DFT results

Crystal & Case & Theory & Remark & Result \\
\hline
Mo(110), with half a layer of O in threefold hollows (2×1) & Si atom (bonded to 4 O) of intact adsorbed Si(OEt)4, coverage 0.89 per nm² & r2SCAN+rVV10 & at best metastable, as a reacted form is lower & min. Si-O bond distance 1.61 Å; longest Si–O bond 1.67 Å; Δz above the uppermost heavy atom of the adsorbate-free surface 2.3 Å \\
a-SiO2 (4.1 F/nm²) & surface Si atom (bonded to 3 O, and to C of the adsorbate; 3.3 Å below the adsorbate-free surface's top heavy atom) beside reacted CF2 (inserted into a surface Si-O bond), adsorbed at an areal density of 0.69/nm² & r2SCAN+rVV10 & one small patch, and a learned potential made the glass; the surface is metastable, as it has a lower form; other products may be lower & min. Si-O bond distance 1.61 Å; longest Si–O bond 1.62 Å; Si–C(ads) bond length 1.92 Å \\